Simulation summary

Within HSE06, Cr on Hf's site in monoclinic HfO2 (space group P21/c) (charge +2, spin 1, about C1 symmetry, nucleus: O with 3 Hf at 2.17 to 2.41 Å and 1 Cr at 2.18 Å, 2.18 Å from the atom with the most spin) (remark: a lower, rearranged state exists) is found to have an integrated p spin density inside the atomic PAW sphere of 0.035 electrons. Within HSE06 on r2SCAN geometries, an In atom (neighbours O at 2.07, 2.11 and 2.18 Å; H at 1.70 Å; nearest metal Ga at 3.32 Å; 1.7 Å from the defect) at interstitial H (charge -1; as H on metal; nearest metals In at 1.7 Å, Zn at 2.5 Å, Ga at 2.7 Å, Ga at 2.7 Å and Ga at 3.6 Å) in a-InGaZnO4 obtained at a quenching rate of 3 K ps⁻¹ (remark: such values missed their lab check, which had only other elements; a learned potential made the glass; usually not the lowest form at this charge; includes a lasting rearrangement of the glass) is found to have a ¹¹⁵In NMR quadrupolar coupling parameter C_Q of -491 MHz and an EFG asymmetry parameter η of 0.34.